Computed values

## MnPt$_2$Zn$_2$ [Cmmm]
r²SCAN results
electric field gradient (EFG) V$_{zz}$ at platinum nuclei: -18.0 ×10²¹ V/m²
Pt quadrupolar asymmetry parameter η$_Q$: 0.60

## AuIn3Sn [C2/m]
r²SCAN results
electric field gradient (EFG) V$_{zz}$ at gold nuclei: 3.58 ×10²¹ V/m²
Au quadrupolar asymmetry parameter η$_Q$: 0.20
magnitude of C$_Q$(Au): 47.4 MHz
highest pure quadrupole resonance frequency of gold: 23.9 MHz

## NiIr$_2$S$_4$ [Fd$\bar{3}$m]
r²SCAN results
electric field gradient (EFG) V$_{zz}$ at iridium nuclei: -7.91 ×10²¹ V/m²
Ir quadrupolar asymmetry parameter η$_Q$: 0.13

## LaRu$_2$IrB$_2$ [Cmmm]
r²SCAN results
electric field gradient (EFG) V$_{zz}$ at boron nuclei: 0.13 ×10²¹ V/m²
B quadrupolar asymmetry parameter η$_Q$: 0.86
magnitude of C$_Q$(B): 0.131 MHz

## C$_{28}$H$_{24}$HgN$_2$O$_2$S$_2$ [P$\bar{1}$]
r2SCAN+rVV10 results
electric field gradient (EFG) V$_{zz}$ at mercury nuclei: -70.4 ×10²¹ V/m²
Hg quadrupolar asymmetry parameter η$_Q$: 0.29

## Sr2IrCu3Sn4 [P-4m2]
r²SCAN results
electric field gradient (EFG) V$_{zz}$ at iridium nuclei: -3.13 ×10²¹ V/m²
Ir quadrupolar asymmetry parameter η$_Q$: 0.00

## RbZnAuSe$_2$ [Cmme]
r2SCAN+rVV10 results
electric field gradient (EFG) V$_{zz}$ at gold nuclei: -44.5 ×10²¹ V/m²
Au quadrupolar asymmetry parameter η$_Q$: 0.65
magnitude of C$_Q$(Au): 589 MHz
highest pure quadrupole resonance frequency of gold: 315 MHz

## Y$_2$CoIrAl [Imm2]
r²SCAN results
electric field gradient (EFG) V$_{zz}$ at iridium nuclei: -25.5 ×10²¹ V/m²
Ir quadrupolar asymmetry parameter η$_Q$: 0.82
magnitude of C$_Q$(Ir): 504 MHz
highest pure quadrupole resonance frequency of iridium: 279 MHz